DFT results

According to r2SCAN+rVV10, the cubic Ge(100)/rhombohedral KLaS2(10-14) interface has an interface dipole of 1.59 eV. At the r2SCAN with HSE06 band edges level, the V_Br defect in Br2FLa2N (Ibam) (growth conditions giving the lowest defect formation energy) shows a formation energy with Fermi level at valence band top (charge 0) of 0.43 eV. According to HSE06 with spin–orbit coupling, perovskite NO2SrTa (I4/mcm) has a undoped Seebeck coefficient (a, 900 K) of -821 μV/K and a undoped Seebeck coefficient (c, 900 K) of 192 μV/K. At the r2SCAN with spin–orbit coupling level, Al2CuFeRh2Ti2 (P-4m2) shows an orbital moments (spins along c, Fe) of 0.025 μB and an orbital moments (spins along a, Fe) of 0.028 μB. At the r2SCAN with HSE06 band edges level, Ca on Mg's site in CaMgSi2O6 (C2/c) (in the growth that favours it most) shows a formation energy with Fermi level at valence band top (charge +1) of -1.18 eV and a formation energy with Fermi level at valence band top (charge 0) of 0.03 eV. At the r2SCAN+rVV10 level, the 121Sb Mössbauer spectrum of Y6RuSb2 (P-62m) shows a quadrupole coupling (Sb) of 1.12 mm/s, a field gradient Vzz (Sb) of -2.56 ×10²¹ V/m² and a field gradient's asymmetry (Sb) of 0.24. According to DFT-r2SCAN, gold-197 Mössbauer spectra of AuHf3Mn2 (P4/mmm) has a quadrupole splitting (Au) of -1.91 mm/s, a field gradient Vzz (Au) of -18.0 ×10²¹ V/m² and a field gradient's asymmetry (Au) of 0.00. According to r2SCAN+rVV10 shifted to the HSE06 gap, BrClRb (I4/mmm) has a Abbe number of 7.2. At the r2SCAN+rVV10 level, AlHg2KSe4 (I222) shows a field gradient Vzz (Hg) of -58.9 ×10²¹ V/m² and a field gradient's asymmetry (Hg) of 0.14. At the HSE06 with a spin-orbit shift level, 1L-MoSe2/1L-Bi2Te3 shows a calculated lower sheet's gap of 0.439 eV and a calculated upper sheet's gap of 1.795 eV. According to r2SCAN+rVV10, CdCl8IrNa2 (P2/m) has a calculated band gap with spin-orbit coupling of 0.40 eV. According to r2SCAN with spin–orbit coupling, AgO3Ru (R-3) has an orbital moments (spins along c, Ru) of -0.005 μB and an orbital moments (spins along a, Ru) of -0.006 μB. According to HSE06 with spin–orbit coupling, free holes in antiperovskite Cu3NPd has a Seebeck coefficient at 600 K (doping 1e+18 per cm³) of 5 μV/K, a Seebeck coefficient at 600 K (doping 1e+19 per cm³) of 9 μV/K, a Seebeck coefficient at 600 K (doping 1e+20 per cm³) of 43 μV/K and a Seebeck coefficient at 600 K (doping 1e+21 per cm³) of 36 μV/K. According to DFT-r2SCAN, InMn2O6Sc (R3) has a Curie temperature of 88 K, a mean field temperature of 146 K, a Curie Weiss temperature of 130 K, a magnon bandwidth of 44 meV, a spin wave stiffness of 28 meV Å² and an exchange stiffness of 0.81 pJ/m. At the r2SCAN with spin–orbit coupling level, AgB2CuF8 (P-3m1) (remark: The undoped crystal's own electrons and holes change the coefficient by 10 μV/K or more up to 10¹⁹ per cm³ at 600 K and up to 10²⁰ at 900 K, and the second set's often at heavier doping and lower temperature too. Those values, of which some even have their sign reversed, hang on the gap, and on giving electrons and holes the same relaxation time. r2SCAN usually makes a gap too narrow. HSE06 gives these bands a gap of 3.28 eV; The holes are so heavy that they may hop rather than move in bands, which the calculation assumes) shows a undoped Seebeck coefficient (600 K) of -890 μV/K. At the r2SCAN with spin–orbit coupling level, PdSiSe3 (C2/m) (remark: The undoped crystal's own electrons and holes change the coefficient by 10 μV/K or more up to 10¹⁸ per cm³ at 900 K, and the second set's often at heavier doping and lower temperature too. Those values hang on the gap, and on giving electrons and holes the same relaxation time. r2SCAN usually makes a gap too narrow) shows a undoped Seebeck coefficient (third, 600 K) of 115 μV/K and a undoped Seebeck coefficient (third, 900 K) of 130 μV/K. According to DFT-r2SCAN, the neutral V_Mn defect in orthorhombic CoMnSi (Pnma) (Mn-rich regime) (remark: ends as Co on Mn's site beside a vacancy of Co) has a change of net moment of -4.1 μB. At the DFT-r2SCAN level, CaPtZn2 (Pnma) shows a field gradient Vzz (Pt) of 25.7 ×10²¹ V/m² and a field gradient's asymmetry (Pt) of 0.24. According to DFT-r2SCAN, Sr2MgPd4Sb3 (P-4m2) has a shear modulus of 20.5 GPa, a Young's modulus of 56.6 GPa and a universal anisotropy index of 1.0. According to DFT-r2SCAN, H6IrK2Li (P-3m1) has a field gradient Vzz (Ir) of 0.79 ×10²¹ V/m², a field gradient's asymmetry (Ir) of 0.00, a quadrupole coupling size (Ir) of 15.6 MHz and a highest NQR line (Ir) of 7.80 MHz. At the r2SCAN+rVV10 level, Cs9GaO4 (I4/mcm) shows a net moment of 0.0 μB per atom. At the DFT-r2SCAN level, Au2Sr (I41/amd) shows a field gradient Vzz (Au) of 30.4 ×10²¹ V/m² and a field gradient's asymmetry (Au) of 0.60. According to r2SCAN with spin–orbit coupling, MnZnGe (I4/mmm) has a magnetic anisotropy constant of 0.16 MJ/m³ and a magnetic anisotropy energy of 0.045 meV per magnetic atom. At the DFT-r2SCAN level, AlLa2Si (Amm2) shows a field gradient Vzz (Al) of 1.31 ×10²¹ V/m², a field gradient's asymmetry (Al) of 0.49, a quadrupole coupling size (Al) of 4.64 MHz, a highest NQR line (Al) of 1.34 MHz, a field gradient Vzz (Si) of -1.13 ×10²¹ V/m² and a field gradient's asymmetry (Si) of 0.79. According to DFT-r2SCAN, Co83Nb6Ta6Zr5 metallic glass (remark: a learned potential made the glass; the density missed its lab check) has a mean coordination by solid-angle shells of 12.575 and a mean bond length by solid-angle shells of 2.598 Å. At the DFT-r2SCAN level, a random alloy of Lu2Ru1.25Ti0.75O7 (Fd-3m) shows a net spin moment of 0.00 μB/atom. According to r2SCAN with spin–orbit coupling, Co3V (P63/mmc) has a magnetic anisotropy constant of -0.29 MJ/m³ and a magnetic anisotropy energy of -0.019 meV per magnetic atom. According to DFT-r2SCAN, PtRu5V6 (Immm) has a states at Fermi level with spin-orbit coupling of 0.98 per eV per atom and a cohesive energy with spin-orbit coupling of 5.59 eV/atom. According to r2SCAN+U, RbEuPO4 (Pnma) has a Curie temperature of 1.2 K, a mean field temperature of 1.7 K, a Curie Weiss temperature of 1.7 K, a magnon bandwidth of 0.21 meV, a spin wave stiffness of 0.46 meV Å² and an exchange stiffness of 0.01 pJ/m. At the r2SCAN+rVV10 shifted to the HSE06 gap level, BiGaS6V2 (P21/m) shows a refractive index at 589 nm (along a) of 2.75, a refractive index at 589 nm (perpendicular to the ab plane) of 3.35 and a refractive index at 589 nm (along b) of 3.88. According to DFT-r2SCAN, kosnarite (KO12P3Zr2) (evaluated at temperature T = 300 K) has a lattice thermal conductivity of 1.5 W/(m K), an isotopically pure lattice thermal conductivity of 1.5 W/(m K), a lattice thermal conductivity in 100 nm grains of 1.4 W/(m K), a lattice thermal diffusivity of 0.79 mm²/s and a heat capacity weighted anharmonic linewidth percent of frequency of 4.4. According to HSE06 with spin–orbit coupling, As2Ge2Te5 (P-3m1) has a undoped Seebeck coefficient (a, 900 K) of -82 μV/K and a undoped Seebeck coefficient (c, 900 K) of 91 μV/K.